## NiGa$_3$ (Pnma, No. 62)
r²SCAN results
interband part of Im ε(ω) at a photon energy of 3 eV: 21
interband part of Im ε(ω) at a photon energy of 5 eV: 9.0

## Ni$_3$Zn$_2$In (P4/mmm, No. 123)
r²SCAN results
worst-axis resistivity scaling figure of merit ρ$_0$ × λ: 10.0 ×10⁻¹⁶ Ω m²

## La$_2$InGa (Fm-3m, No. 225)
r²SCAN results
5d-projected electron count per La site in the occupied bands: 2.2
occupied La 5d band center relative to the Fermi level: -1.80 eV
4f-projected electron count per La site in the occupied bands: 0.1
occupied La 4f band center relative to the Fermi level: -0.99 eV
5s-projected electron count per In site in the occupied bands: 1.2
occupied In 5s band center relative to the Fermi level: -5.37 eV

## Tl$_5$At$_2$F$_3$ (C2/m, No. 12)
r²SCAN shifted to the HSE06 gap with spin–orbit coupling results
refractive index in the long-wavelength limit: 2.65
electronic contribution to the dielectric constant: 7.05
index of refraction n for 589 nm light: 3.37
optical birefringence (λ → ∞): 0.180
optical anisotropy Δn (589 nm): 0.419
threshold energy for direct absorption of 1 per micrometer: 2.14 eV

## SrLaAuS$_3$ (Cmcm, No. 63)
r²SCAN results
remark: elastically unstable
44 component of the elastic stiffness tensor in Voigt notation: -3.0 GPa
55 component of the elastic stiffness tensor in Voigt notation: 27.8 GPa
66 component of the elastic stiffness tensor in Voigt notation: 33.6 GPa

## Sb$_2$AsSe$_2$ (C2/m, No. 12)
r²SCAN with spin–orbit coupling results
SOC-induced valence-band spin splitting: 0.00 meV
linear spin-splitting coefficient for holes: 0.00 eV Å
SOC-induced conduction-band spin splitting: 0.00 meV
k-linear conduction-band spin-splitting coefficient: 0.00 eV Å

## C6H8AgIN2 (P-1)
r²SCAN+rVV10 results
B$_0$: 13 GPa

## TlPu$_3$O$_9$ (P-1, No. 2)
r²SCAN+U results
energy above the convex hull: 196 meV per atom
mass density: 8.07 g/cm^3